DFT results

- Gd₂VO₂Se₂ (space group R3̄m, No. 166): DFT-HSE06 computed band gap 2.68 eV